Simulation summary

Formula, Symmetry, System, Method, Energy of cleavage [J m-2]
monoclinic Ga6Te5Se, Cm, "isolated sheet, 2-layer stack", MACE-MPA-0+D3(BJ) (machine-learned potential), 0.36
trigonal InSiTe3, P-31m, "isolated sheet, 1 monolayer", r2SCAN+D3(BJ), 0.28
monoclinic GaAlSe3, C2/m, "isolated sheet, 1 monolayer", r2SCAN+D3(BJ), 0.30
GeP, R3m, "sheet, 4 layers", r2SCAN+D3(BJ), 0.32
monoclinic Hf3Zr2S2Se8, Cm, "isolated sheet, 1 monolayer", MACE-MPA-0+D3(BJ) (machine-learned potential), 0.44
tetragonal Ta2S, P4/nmm, "isolated sheet, 2-layer stack", rVV10, 0.71
rhombohedral BiSbSe2Te, R3m, "isolated sheet, 1 monolayer", PET-OMat-S+D3(BJ) (machine-learned potential), 0.36
NbTeSeI2, C2/m, "sheet, 2 layers", HSE06+D3, 0.19
RhTeBr, C2/m, "sheet, 2 layers", rVV10, 0.43
Sn2SSe3, R-3m, "sheet, 1 layer", r2SCAN+D3(BJ), 0.27
tetragonal Ca3Cu2O4Br2, I4/mmm, "isolated sheet, 2-layer stack", r2SCAN+D3(BJ), 0.35
InClBr2, P1, "sheet, 2 layers", HSE06+D3, 0.12
Pd2Te2SeS, P3m1, "sheet, 3 layers", r2SCAN+D3(BJ), 0.90
monoclinic TaPdNiTe3, P21/m, "isolated sheet, 1 monolayer", r2SCAN+D3(BJ), 0.45
rhombohedral hafnium disulfide (HfS2), R-3m, "isolated sheet, 1 monolayer", MACE-MPA-0+D3(BJ) (machine-learned potential), 0.36
monoclinic ReOF2, C2/m, "isolated sheet, 1 monolayer", rVV10, 0.31